Formula & Symmetry & System & Functional & Remark & Surface energy [J/m2] \\
\hline
BaAuAs & #194 & (11-23) face & DFT-r2SCAN & - & 0.7 \\
NaHf2N3 & P63/mmc & (0001) surface & DFT-r2SCAN & - & 1.1 \\
silicon diselenide & #122 & (100) face & DFT-r2SCAN & - & 0.1 \\
GaSI & #29 & (010) face & r2SCAN+rVV10 & - & 0.1 \\
Li$_3$AlO$_3$ & #20 & (110) face & DFT-r2SCAN & - & 0.8 \\
dysprosium oxide & #167 & (11-20) face & DFT-r2SCAN & - & 1.4 \\
Sc$_2$MnAl$_3$ & #166 & (01-12) face & DFT-r2SCAN & - & 1.6 \\
BeAlF$_5$ & #62 & (201) face & DFT-r2SCAN & - & 0.8 \\
Zn$_{13}$Ga$_2$O$_{16}$ & #139 & (001) face & DFT-r2SCAN & - & 0.8 \\
Sr$_2$CaF$_6$ & #164 & (10-13) face & r2SCAN+rVV10 & - & 0.6 \\
Zn$_7$Ge(SH)$_8$Cl$_8$ & #1 & (10-1) face & DFT-r2SCAN & perhaps lowered by a distortion & 0.2 \\
ZrZnGa$_2$ & #131 & (113) face & DFT-r2SCAN & - & 1.4 \\
TiMo$_5$HTe$_8$ & #144 & (10-12) face & DFT-r2SCAN & - & 0.4 \\
ordered Mg$_{0.5}$Zn$_{0.5}$SiN$_2$ & #7 & (010) face & r2SCAN+rVV10 & - & 2.3 \\
WCoP & #62 & (111) face, NM calculation & DFT-r2SCAN & - & 2.2 \\
BaPbSi$_3$O$_9$ & #188 & (10-11) face & DFT-r2SCAN & perhaps lowered by a distortion & 1.2 \\
thallium(I) orthovanadate & #173 & (10-10) face & r2SCAN+rVV10 & - & 0.3 \\
MnSn$_5$O$_{12}$ & #47 & (010) face & r2SCAN+rVV10 & - & 1.6 \\
Ni3Mn3V4O16 & C2221 & (001) surface & r2SCAN+U & may be polar & 1.1 \\
ordered Hf$_{1.5}$Zr$_{0.5}$O$_3$ & #35 & (110) face & DFT-r2SCAN & - & 1.9 \\
PtCuBe$_2$ & #123 & (001) face & DFT-r2SCAN & - & 1.8 \\
Cu2Al2Ge & P-3m1 & (02-21) surface & DFT-r2SCAN & - & 0.7 \\
TlBa$_{15}$W$_7$TcO$_{40}$ & #8 & (10-1) face & DFT-r2SCAN & may be polar & 0.6 \\
NbMoN$_3$ & #63 & (131) face & DFT-r2SCAN & - & 1.5 \\
CdBe3Se4 & Pmn21 & (120) surface & r2SCAN+rVV10 & - & 0.6 \\
BaLa$_2$Ir$_2$H$_{12}$Te & #12 & (112) face & DFT-r2SCAN & - & 0.5 \\
Ag$_8$NbP$_7$N$_{16}$ & #5 & (001) face & DFT-r2SCAN & - & 1.6 \\
Bi2Ge2O7 & Fd-3m & (211) surface & DFT-r2SCAN & - & 0.8 \\
hafnium germanate & #109 & (110) face & DFT-r2SCAN & - & 1.1 \\
ZrNiH$_3$ & #63 & (041) face, NM calculation & DFT-r2SCAN & - & 1.4 \\
LiBiO$_2$(OH)$_2$ & #15 & (100) face & r2SCAN+D4 & - & 0.4 \\
Cu$_{14}$In$_6$Ga$_7$IrO$_{28}$ & #147 & (10-10) face & DFT-r2SCAN & - & 0.8 \\